Simulation summary

r²SCAN gives Al33Co14Ti12 [No. 160] a formation energy of -0.5 eV/atom.